Q: What does rev-vdW-DF2 give for Ta(HCl)(NH)Cl₃ on N-terminated ε-TaN(101̄1) (remark: some starts fell apart, so it may be short-lived)?
A: The Ta-N bond length within the adsorbate is 2.04 Å and the N-H bond length within the adsorbate is 1.04 Å.